At the r2SCAN+U+rVV10 level, FeH2Br5 (space group No. 11) shows a net magnetization of 0.00 μB per atom.
According to r2SCAN, Fe5Al2 (space group R-3m) has an electric field gradient V_zz at Al of 0.58 ×10²¹ V/m², a η of the EFG at Al of 0.00, an Al quadrupolar coupling magnitude of 2.07 MHz and a highest nuclear quadrupole resonance frequency of aluminum of 0.620 MHz.
According to r2SCAN, HfNiCuIn (space group No. 216) has a volume-specific absorption cross-section σ_abs/V of a small sphere in H₂O (400–700 nm) of 15 μm²/μm³ and a volume-specific absorption cross-section σ_abs/V of a small sphere in H₂O (700–1350 nm) of 5.2 μm²/μm³.
At the r2SCAN level, TiGe (space group No. 62) shows an avg. Im ε_inter for λ from 800 to 2500 nm of 41.
At the r2SCAN+rVV10 level, RbCaICl2 (space group No. 123) shows a minimum Ca–Cl interatomic distance of 2.67 angstrom, a minimum Ca–I interatomic distance of 3.08 angstrom and a minimum Rb–I interatomic distance of 3.78 angstrom.
At the r2SCAN+rVV10 level, Sn2AsSe (space group No. 141) shows a volume of 25.0 Å³ per atom.
At the r2SCAN+U level, ZnMnCr2O6 (space group R3) shows an effective hole mass parallel to the ab plane of 9.6 m₀ and a hole eff. mass (c direction) of 7.8 m₀.
At the r2SCAN level, Sc6Sb2P (space group No. 189) shows a plasma energy of 1.83 eV, a Fermi-surface rms average of v_F of 2.00 ×10⁵ m/s, a product of electrical resistivity ρ and carrier mean free path λ of 32.5 ×10⁻¹⁶ Ω m², a minimum plasma frequency of 1.39 eV, a maximum plasma frequency of 2.49 eV and a ρλ along the most favorable axis of 17.7 ×10⁻¹⁶ Ω m².